Computed values

With r2SCAN meta-GGA, we obtain for the Ni vacancy on Al/Ni-terminated D513 Ni2Al3(01-11) (ideal cut, lowest-energy termination) (remark: this method missed its lab check on pure metals' adatoms; a lower path may exist; this ideal face wouldn't be stable in equilibrium) a diffusion barrier E_m perpendicular to [100] of 2.72 eV.
Calculations on Chevrel-phase Mo₆AgS₈ (r2SCAN structure) with r2SCAN meta-GGA yield a Sharvin conductance per unit area through the (0001) plane of 0.249 ×10¹⁵ S/m², a Sharvin conductance per unit area through the (10-10) plane of 0.209 ×10¹⁵ S/m², a Sharvin conductance per unit area through the (11-20) plane of 0.209 ×10¹⁵ S/m² and a Sharvin conductance per unit area through the (10-11) plane of 0.217 ×10¹⁵ S/m².